Q: What does r2SCAN+rVV10 give for KPaPuS4 (#74)?
A: The number of 5f electrons per plutonium atom in filled states is 5.3, the band center ε_5f − E_VBM of occupied Pu states is -1.28 eV, the number of 3p electrons per sulfur atom in filled states is 4.6 and the band center ε_3p − E_VBM of occupied S states is -3.50 eV.

Q: What does r²SCAN give for LaTaN3 (#12)?
A: The number of 5d electrons per lanthanum atom in filled states is 1.4, the band center ε_5d − E_VBM of occupied La states is -3.45 eV, the number of 4f electrons per lanthanum atom in filled states is 0.2, the band center ε_4f − E_VBM of occupied La states is -2.36 eV, the number of 5d electrons per tantalum atom in filled states is 2.7 and the band center ε_5d − E_VBM of occupied Ta states is -4.22 eV.

Task: estimate the r²SCAN result for Ti2SnS (#160).
Answer: number of 3d electrons per titanium atom in filled states 3.1, normalized first moment of the occupied Ti 3d projected density of states about E_F -2.31 eV, number of 5s electrons per tin atom in filled states 1.5, normalized first moment of the occupied Sn 5s projected density of states about E_F -7.74 eV, number of 5p electrons per tin atom in filled states 2.9 and normalized first moment of the occupied Sn 5p projected density of states about E_F -2.98 eV

Task: estimate the r²SCAN result for CmF3 (#194).
Answer: per-atom curium 6d orbital population (occupied states) 0.9, centre of the filled Cm 6d band with respect to the valence band maximum -4.42 eV, per-atom curium 5f orbital population (occupied states) 7.1, centre of the filled Cm 5f band with respect to the valence band maximum -0.61 eV, number of 2p electrons per fluorine atom in filled states 5.5 and band center ε_2p − E_VBM of occupied F states -3.56 eV

Task: estimate the r²SCAN result for La2CoAu (#38).
Answer: number of 5d electrons per gold atom in filled states 9.5 and normalized first moment of the occupied Au 5d projected density of states about E_F -5.14 eV

Q: What does r²SCAN give for Ag5BiSe4 (#71)?
A: The number of 4d electrons per silver atom in filled states is 9.9, the band center ε_4d − E_VBM of occupied Ag states is -3.96 eV, the number of 6s electrons per bismuth atom in filled states is 2.0, the band center ε_6s − E_VBM of occupied Bi states is -11.06 eV, the number of 6p electrons per bismuth atom in filled states is 2.3 and the number of 4p electrons per selenium atom in filled states is 4.8.

Q: What does r²SCAN give for Zr12In3Al (P4/mmm)?
A: The number of 3p electrons per aluminum atom in filled states is 2.4 and the normalized first moment of the occupied Al 3p projected density of states about E_F is -2.23 eV.

Task: estimate the r²SCAN result for CrPd8Pt2 (#12).
Answer: number of 3d electrons per chromium atom in filled states 4.7, normalized first moment of the occupied Cr 3d projected density of states about E_F -2.01 eV, number of 4d electrons per palladium atom in filled states 9.3, normalized first moment of the occupied Pd 4d projected density of states about E_F -2.75 eV, number of 5d electrons per platinum atom in filled states 8.9 and normalized first moment of the occupied Pt 5d projected density of states about E_F -3.06 eV

Q: What does r2SCAN+rVV10 give for C14H16O4 (#2)?
A: The number of 2p electrons per carbon atom in filled states is 2.7, the band center ε_2p − E_VBM of occupied C states is -5.57 eV, the number of 1s electrons per hydrogen atom in filled states is 0.6, the band center ε_1s − E_VBM of occupied H states is -5.77 eV, the number of 2p electrons per oxygen atom in filled states is 4.4 and the band center ε_2p − E_VBM of occupied O states is -4.89 eV.

Task: estimate the r²SCAN result for LaMgNi8B2 (#191).
Answer: number of 5d electrons per lanthanum atom in filled states 2.6, normalized first moment of the occupied La 5d projected density of states about E_F -2.71 eV, number of 4f electrons per lanthanum atom in filled states 0.3, normalized first moment of the occupied La 4f projected density of states about E_F -1.66 eV, number of 3d electrons per nickel atom in filled states 8.8 and normalized first moment of the occupied Ni 3d projected density of states about E_F -1.98 eV

Task: estimate the r²SCAN result for CoNi4Rh2Ir (P2/m).
Answer: number of 3d electrons per cobalt atom in filled states 7.7, normalized first moment of the occupied Co 3d projected density of states about E_F -2.77 eV, number of 3d electrons per nickel atom in filled states 8.7, normalized first moment of the occupied Ni 3d projected density of states about E_F -2.26 eV, number of 4d electrons per rhodium atom in filled states 8.3 and normalized first moment of the occupied Rh 4d projected density of states about E_F -3.18 eV

Task: estimate the r2SCAN+U result for Rb2YNp3O12 (P-1).
Answer: number of 4p electrons per rubidium atom in filled states 6.0, band center ε_4p − E_VBM of occupied Rb states -9.59 eV, number of 4d electrons per yttrium atom in filled states 1.1, band center ε_4d − E_VBM of occupied Y states -2.86 eV, number of 6d electrons per neptunium atom in filled states 1.7 and band center ε_6d − E_VBM of occupied Np states -3.24 eV

Task: estimate the r2SCAN+rVV10 result for Sn2Se2S (#71).
Answer: number of 5s electrons per tin atom in filled states 1.6, normalized first moment of the occupied Sn 5s projected density of states about E_F -6.87 eV, number of 5p electrons per tin atom in filled states 1.9, number of 4p electrons per selenium atom in filled states 4.4, normalized first moment of the occupied Se 4p projected density of states about E_F -3.23 eV and number of 3p electrons per sulfur atom in filled states 4.6

Task: estimate the r2SCAN+rVV10 result for BaMg2Se3 (Immm).
Answer: number of 5p electrons per barium atom in filled states 6.0, band center ε_5p − E_VBM of occupied Ba states -12.80 eV, number of 4p electrons per selenium atom in filled states 5.4 and band center ε_4p − E_VBM of occupied Se states -1.97 eV

Task: estimate the r²SCAN result for NP-LaPdSn.
Answer: number of 5d electrons per lanthanum atom in filled states 2.1, normalized first moment of the occupied La 5d projected density of states about E_F -2.13 eV, number of 4f electrons per lanthanum atom in filled states 0.2, normalized first moment of the occupied La 4f projected density of states about E_F -1.55 eV, number of 4d electrons per palladium atom in filled states 9.3 and normalized first moment of the occupied Pd 4d projected density of states about E_F -3.03 eV

Q: What does r²SCAN give for Ba4SrAu2O8 (#139)?
A: The number of 5p electrons per barium atom in filled states is 5.9, the band center ε_5p − E_VBM of occupied Ba states is -11.03 eV, the number of 5d electrons per gold atom in filled states is 8.8, the band center ε_5d − E_VBM of occupied Au states is -4.30 eV, the number of 2p electrons per oxygen atom in filled states is 5.2 and the band center ε_2p − E_VBM of occupied O states is -1.95 eV.

Q: What does r2SCAN+rVV10 give for NH4(C2HO4)(C2H2O4)·2H2O (#2)?
A: The number of 2p electrons per carbon atom in filled states is 1.9, the band center ε_2p − E_VBM of occupied C states is -6.25 eV, the number of 1s electrons per hydrogen atom in filled states is 0.4, the band center ε_1s − E_VBM of occupied H states is -7.07 eV, the number of 2p electrons per oxygen atom in filled states is 4.8 and the band center ε_2p − E_VBM of occupied O states is -3.48 eV.

Task: estimate the r²SCAN result for LaPtAg (#63).
Answer: number of 5d electrons per lanthanum atom in filled states 2.2, normalized first moment of the occupied La 5d projected density of states about E_F -2.83 eV, number of 4f electrons per lanthanum atom in filled states 0.2, normalized first moment of the occupied La 4f projected density of states about E_F -2.57 eV, number of 5d electrons per platinum atom in filled states 9.0 and normalized first moment of the occupied Pt 5d projected density of states about E_F -3.32 eV

Task: estimate the r2SCAN+rVV10 result for C10H12Br8MnN6 (#2).
Answer: number of 3d electrons per manganese atom in filled states 5.3, band center ε_3d − E_VBM of occupied Mn states -2.04 eV, number of 2p electrons per carbon atom in filled states 2.4, band center ε_2p − E_VBM of occupied C states -6.09 eV, number of 2p electrons per nitrogen atom in filled states 3.8 and band center ε_2p − E_VBM of occupied N states -6.62 eV

Q: What does r2SCAN+rVV10 give for K2PuHfTe4 (#10)?
A: The number of 5s electrons per tellurium atom in filled states is 1.7, the normalized first moment of the occupied Te 5s projected density of states about E_F is -11.63 eV, the number of 5p electrons per tellurium atom in filled states is 4.7 and the normalized first moment of the occupied Te 5p projected density of states about E_F is -3.23 eV.

Q: What does r2SCAN+rVV10 give for SrPa2Cl11 (#140)?
A: The number of 6d electrons per protactinium atom in filled states is 2.3, the number of 5f electrons per protactinium atom in filled states is 1.7, the normalized first moment of the occupied Pa 5f projected density of states about E_F is -2.57 eV, the number of 3p electrons per chlorine atom in filled states is 5.3 and the normalized first moment of the occupied Cl 3p projected density of states about E_F is -3.79 eV.

Q: What does r2SCAN+rVV10 give for C10H8Br2Cl2N2Pt (#2)?
A: The number of 2p electrons per carbon atom in filled states is 2.7, the band center ε_2p − E_VBM of occupied C states is -5.78 eV, the number of 4p electrons per bromine atom in filled states is 5.0, the band center ε_4p − E_VBM of occupied Br states is -3.08 eV, the number of 3p electrons per chlorine atom in filled states is 5.5 and the band center ε_3p − E_VBM of occupied Cl states is -2.35 eV.

Q: What does r2SCAN+rVV10 give for BaEr2Se4 (#62)?
A: The number of 5p electrons per barium atom in filled states is 6.0, the band center ε_5p − E_VBM of occupied Ba states is -12.49 eV, the number of 5d electrons per erbium atom in filled states is 1.8, the number of 4p electrons per selenium atom in filled states is 4.9 and the band center ε_4p − E_VBM of occupied Se states is -1.90 eV.

Task: estimate the r2SCAN+rVV10 result for K2Na2TeS (#99).
Answer: number of 3p electrons per sulfur atom in filled states 5.4 and band center ε_3p − E_VBM of occupied S states -0.97 eV